DFT results

AsP (#160); SevenNet-l3i5 (machine-learned potential); formation energy: 0.0 eV per atom
ordered Zr₀.₅Ti₀.₅H (#47), neutral antisite zirconium on the titanium sublattice (Zr_Ti), 32-atom cell; PBEsol; mean outward shift of the defect site's first shell of neighbours: 0.118 Å; largest shift of a host atom: 0.121 Å